Cu in place of Co at the B20 CoSi(001) ∥ O-terminated α-quartz SiO2(0001) coincidence interface, Γ = 1/1.54 atoms/nm², 8:7 interface supercell, twisted by 0°, SiO2 lattice strained 2.9% and 1.8%
functional: DFT (r2SCAN)
remark: not checked against measurements; an idealized interface, with no sites tried inside the SiO2; the partner has distorted; r2SCAN probably overstates its magnetism; the host has moments that may be an artifact; the interface was relaxed in a higher electronic state
segregation energy from a substitutional site in bulk CoSi (negative if bound) (most stable site): -1.17 eV